Simulation summary

Crystal & System & Method & Remark & Result \\
\hline
dangling bond on a silicon atom with two Si and one O nearest neighbors, in the vicinity of the HfSiO$_{4}$/Si(001) interface & 0.7 Å into the Si from interface 1, the upper (001) face of Si against HfSiO4, total charge 0, reaction: Si-H + HCl → Si-Cl + H2 & hybrid DFT (HSE06) & one path at one site in one model; the products have a lower arrangement; not checked against measurements & E$_{a}$,rev 1.48 eV; reaction energy -0.75 eV \\
amorphous SiO2 with 4.1 OH per nm² & reaction O-SiH(NMe2)2* + H2O → O-SiH(NMe2)(OH)* + HNMe2 (co-reactant's ligand exchange; following O-H* + SiH(NMe2)3 → O-SiH(NMe2)2* + HNMe2; the grafted Si is bonded to one O of the surface), 1.45 nm² cell & RPBE//r2SCAN+rVV10 & r2SCAN+rVV10 missed its lab check on barriers; a higher saddle may lie on the way; one patch of a glass that a learned potential made; the by-product is still bonded & barrier of the reverse reaction, largest rise from a local minimum to a saddle point 0.40 eV \\
β-Si$_{3}$N$_{4}$(0001) slab with 6.0 NH$_{2}$ and 6.0 NH surface sites per nm² & reaction Ta-N-H* + Si2Cl6 → Ta-N-Si(SiCl3)Cl2* + HCl (next cycle's ligand exchange; following N-H* + TaCl5 → N-TaCl4* + HCl and then N-TaCl4* + NH3 → N-TaCl3(NH2)* + HCl and then N-TaCl3(NH2)* + NH3 → N-TaCl2(NH2)2* + HCl and then N-TaCl2(NH2)2* + NH3 → N-TaCl(NH2)3* + HCl and then N-TaCl(NH2)3* + NH3 → N-Ta(NH2)4* + HCl; the grafted Ta is bonded to one NH of the surface; SiCl3 = trichlorosilyl), simulation cell of area 1.50 nm² & HSE06-D3(BJ)//r2SCAN+rVV10 & r2SCAN+rVV10 missed its lab check on barriers; a higher saddle may lie on the way; other bonds change too & backward activation energy from the adsorbed product complex 1.09 eV; effective activation barrier E$_{eff}$ (maximum height of any state above any preceding state, desorption included) 1.17 eV \\
chlorinated (110) face of rutile-phase TiO$_{2}$ carrying 2.6 terminally bound and 2.6 bridge-bonded chlorine atoms per nm² & etch step *TiCl + HF(g) → *TiCl-F + H (on 1 O) (HF splitting its H-F bond), cell area 1.15 nm² & r2SCAN+rVV10 & not checked against measurements; a barrierless path may exist; a higher saddle may lie on the way; includes the strain of a crowded layer; other bonds change too; sensitive to the slab's thickness; the product isn't quite the equation's; the saddle covers only a later part of the step; the saddle covers only part of the step; the saddle may be that of another motion & reverse reaction barrier 0.60 eV \\
(110)-oriented germanium in which every top surface atom carries one H atom & etch step (*Ge)(*GeH)2GeH + Br(g) → (*Ge)(*GeH)2Ge• + HBr(g) (Br• taking H), in-plane cell area of 1.36 nm² & HSE06-D3(BJ)//r2SCAN+rVV10 & this method missed its lab check on barriers; a barrierless path may exist; a higher saddle may lie on the way; a lower path may exist; its electronic state is in doubt; other bonds change too; semilocal DFT tends to lower or remove radicals' barriers; the etchant has already bound at the start; the saddle covers only part of the step; the saddle may be that of another motion & backward barrier from the surface-bound products 0.67 eV \\
Si(100) 2×1 with both atoms of every dimer bearing one Cl & etch step (*O)2(*SiCl)SiCl + Cl(g) → (*O)(*SiCl)SiCl2 + *O• (Cl• breaking the Si-O back bond, from the Si side; O inserted in two of its back bonds), cell area 1.18 nm² & HSE06-D3(BJ)//r2SCAN+rVV10 & this method missed its lab check on barriers; a lower path may exist; any barrier to the etchant's arrival is left out; its electronic state is in doubt; other bonds change too; semilocal DFT tends to lower or remove radicals' barriers; the saddle covers only a later part of the step; the saddle covers only part of the step & reverse reaction barrier 1.33 eV \\
a Si dangling bond (backed by three C) near the interface of SiO2 on 4H-SiC(1-100) & 0.2 Å into the 4H-SiC from interface 1, total charge 0, reaction: Si• + HF → Si-F + H & HISS & one path at one site in one model; the released atom ends up bonded, not free; a higher saddle may be missing; the products have a lower arrangement; not checked against measurements & E$_{a}$,rev 0.86 eV \\
near-interface Si dangling-bond defect backed by one Si and two O in SiO$_{2}$ on Si(110) & 1.4 Å into the amorphous SiO2 from interface 1, total charge 0, reaction: among the atoms of Si• + H2S, a step that breaks S-H and forms Si-H & RPBE & one path at one site in one model; a more direct path may be much lower; the products have a lower arrangement; not checked against measurements & E$_{a}$,rev 0.31 eV \\